Simulation summary

| compound | space group | system | functional | remark | ¹⁸¹Ta anisotropic hyperfine parameter b (A∥ = a + 2b) [MHz] |
|---|---|---|---|---|---|
| HfO2 | Pca21 | Ta on Hf's site next to Y on Hf's site, charge -1, spin 1/2, about C1 symmetry, nucleus: Ta with 7 O at 1.95 to 2.29 Å, part of the defect and with the most spin | PBEsol on HSE06 geometries | transition-metal guests' couplings missed their lab check; the electron may be partly the host's own; the orbital term is left out, and may be large; the isotropic part lacks core polarization | -69.0 |